DFT results

tetragonal ordered Ga0.5Al0.5Sb [P-4m2], under an applied pressure of 4 GPa by DFT-PBE -> lowest zone-center optical phonon frequency (negative if imaginary) 49.28 cm^-1
trigonal InF3 [P-3m1] by DFT-PBEsol -> lowest zone-center optical phonon frequency (negative if imaginary) 140.7 cm^-1, mean high-frequency relative permittivity 2.692
cubic perovskite CaSnO3 by DFT-PBEsol -> E_form -2.00 eV/atom
tetragonal YCoGe5 [P4/mmm] by DFT-PBE -> electronic DOS in a window of about ±0.2 eV centered on the Fermi energy 0.591 states/eV per atom
Sr2PbHfO6 [P4/mmm], at 8 GPa by DFT-PBEsol -> cell volume per atom 13.7 A^3/atom
WMoS2Te2 [Pm], +1.6% uniaxial strain along [010], other dimensions held by vdW-DF-cx -> calculated energy gap 0.00 eV
hexagonal In2GaAlO6 [P-6m2], strained +4.5% in shear between [0001] and [11-20] by DFT-PBE -> average nearest-neighbor distance ⟨dNN⟩ 1.979 angstrom, minimum first-shell distance around Al 1.888 angstrom, maximum first-shell Al–neighbour separation r_max 1.923 angstrom
rhombohedral Pb4PtO6 [R-3c] by DFT-PBEsol -> ρ 10.41 g/cm³, average nearest-neighbor distance ⟨dNN⟩ 2.175 angstrom, a-axis length 9.972 angstrom, lattice constant c 12.45 angstrom, mean first-shell distance ⟨R⟩ for the Pb site 2.702 angstrom
rhombohedral Y2Sc3N5 [R-3m] by PET-OMat-S (machine-learned potential) -> E_form -1.85 eV/atom
TaNb5C6 [R32], at 3 GPa by rSCAN -> electronic DOS in a window of about ±0.4 eV centered on the Fermi energy 0.712 states/eV per atom
wurtzite GaN [P63mc], +3.6% biaxial strain in the (11-20) plane by GW (G₀W₀@PBE) -> calculated energy gap 2.13 eV [observed: unstrained GaN (P63mc): band gap 3.44 eV (direct)]
cubic Ba2ZnTeO6 [Fm-3m], -1% isotropic strain within the (001) plane by DFT-PBE -> strain-induced change in total energy 1.055 meV per atom, ⟨σ∥⟩ (tension positive) -1.238 GPa